Simulation summary

HSE06 hybrid DFT run on gallium(III) nitride, defect pair of the F interstitial and Fe incorporated on the Ga sublattice (F_i–Fe_Ga), M_tot = 3 μ_B at q = +1, M_tot = 4 μ_B at q = 0, metastable state at q = +1 (remark: the same atoms are lower as another defect; the pair isn't bound at some charges; one charge would lose its carrier to a band) finished: (+1/0) charge transition level above the VBM = -0.02 eV, (+1/0) charge transition level below the CBM = 3.24 eV